First-principles data

According to PBEsol, WGeSi in Cm (uniaxial strain ∥ [001]: -0.8%) has a DOS near EF (about ±0.4 eV) of 0.195 states/eV per atom, an energy difference ΔE with respect to the unstrained lattice of 1.150 meV atom⁻¹ and a tension-positive uniaxial stress of -3.251 GPa. According to PBEsol, ordered Zr0.25Ti0.75Si2 in Amm2 (uniaxial strain ∥ [100]: +0.75%) (remark: doubtful: the average over energy may be far from the value at the Fermi level itself, and can even change the other way) has a DOS near EF (about ±0.4 eV) of 0.284 states/eV per atom. At the LDA level, La2Zn17 in R-3m (+1.5% uniaxial strain along [1-100]) shows a DOS near EF (about ±0.4 eV) of 0.264 states/eV per atom. At the rSCAN level, Pt7PdGeSi7 in Pm (uniaxial strain ∥ [001]: +1.5%) shows a DOS near EF (about ±0.4 eV) of 0.266 states/eV per atom.